scalar-relativistic PBE0 predicts that an isolated system of two neutral zinc atoms (head-on impact, CM-frame energies, lowest electronic state obtained) (remark: not checked against measurements) has a r_min at 1 eV of 2.133 Å, a r_min at 3 eV of 1.847 Å, a r_min at 10 eV of 1.535 Å, a r_min at 30 eV of 1.266 Å, a r_min at 100 eV of 1.005 Å and a r_min at 300 eV of 0.780 Å.

r2SCAN ΔSCF on r2SCAN+rVV10 geometries gives an N atom (bonded to 2 C and Ta; N-C 1.45 Å, N-Ta 2.06 Å; one of 4 alike) of intact adsorbed Ta(NMe2)5 on Si(100)-(2×1) with one OH and one H coadsorbed on each dimer in a non-alternating arrangement along the row (adsorbed at a surface density of 0.85 × 10¹⁴ per cm²) (remark: its lab check passed, but had no case like this) a BE(N 1s) relative to E_vac of the surface prior to adsorption (single-line experimental calibration) of 401.95 eV.

ωB97M-V/SMD//B3LYP-D4 with no outer waters gives aqueous [RuO(NH3)(H2O)4]²⁺ (octahedral, triplet) an energy of the highest occupied molecular orbital of -9.771 eV, a LUMO energy level (E_LUMO, potentially a diffuse state) of -0.730 eV, an implicit solvation energy of -1019.5 kJ mol⁻¹ and a dipole moment about the center of mass of 14.15 D.

HSE06 on r2SCAN+rVV10 geometries gives tetragonal (P42/nmc) Hf0.5Zr0.5O2 doped with 6.25 at.% Si (cation basis) (on a (001) polar-phase template at +1% epitaxial strain, in its own energetically favored orientation, one Hf15Zr15Si2O64 quasirandom configuration) (remark: not checked against measurements; the tetragonal cell is distorted, and is tetragonal only on average) a calculated VBM–CBM gap (counting any defect levels) of 5.81 eV.